First-principles data

At the r²SCAN+rVV10 level, NbAs2 (I4/mmm) (remark: doubtful) shows a mean Fermi velocity of 8.407 10⁵ m/s.
At the r²SCAN level, EuHfP2 (R-3m) (at 1.5 GPa) shows a mean Fermi velocity of 2.296 10⁵ m/s and a largest spin moment on one atom of 6.563 μB.
At the revTPSS level, AlCuTa2 (Pmmm) (remark: doubtful) shows a mean Fermi velocity of 3.747 10⁵ m/s.
At the AM05 level, TiS2 (P-3m1) (ε_[1-100] = +2.4%, uniaxial) shows a mean Fermi velocity of 3.220 10⁵ m/s.
At the MS2 level, beta-CuPd shows a mean Fermi velocity of 3.697 10⁵ m/s.
At the r²SCAN level, CoRuAl2 (P4/mmm) (remark: doubtful) shows a mean Fermi velocity of 4.605 10⁵ m/s.
According to LDA, SnP (P6_3/mmc) (NiAs-type input structure) has a mean Fermi velocity of 10.41 10⁵ m/s.
At the rev-vdW-DF2 level, AlAgCo (I4mm) (uniaxial [001] strain of +1.6%, laterally clamped) shows a mean Fermi velocity of 4.486 10⁵ m/s, an energy relative to the unstrained cell of 1.650 meV/atom and a uniaxial stress, positive in tension of 2.296 GPa.
According to revPBE, VN (P-6m2) (on the lattice of NbN) has a mean Fermi velocity of 1.910 10⁵ m/s.
According to PBE, B2 AlRh (remark: doubtful) has a mean Fermi velocity of 5.059 10⁵ m/s.
At the PBEsol level, AuCu3-type Tl3Y (remark: doubtful) shows a mean Fermi velocity of 7.340 10⁵ m/s.
At the SCAN level, Ti3Hg (Pm-3m) (remark: doubtful) shows a mean Fermi velocity of 2.463 10⁵ m/s.
According to WC, SnBi (P63/mmc) (remark: doubtful) has a mean Fermi velocity of 6.874 10⁵ m/s.
According to r²SCAN, L12 Pt3Ag (Pm-3m) (remark: doubtful) has a mean Fermi velocity of 4.238 10⁵ m/s.
At the MS2 level, AuIn3 (Fm-3m) (remark: doubtful) shows a mean Fermi velocity of 11.30 10⁵ m/s.
At the optB88-vdW level, Ag shows a mean Fermi velocity of 14.13 10⁵ m/s, a shear modulus (Hill average) of 26.22 GPa, a Young's modulus (Hill average) of 71.74 GPa, an elastic constant C11 of 109.0 GPa, an elastic constant C12 of 81.46 GPa and an elastic constant C44 of 40.29 GPa. In experiments on it, the shear modulus is 29 GPa (polycrystal, cast block, average over directions, torsion), the Young's modulus is 83 GPa (polycrystal, annealed, commercial purity), the C11 is 124 GPa (single crystal, 300 K), the C12 is 93.4 GPa (single crystal, 293 K) and the C44 is 46.1 GPa (single crystal).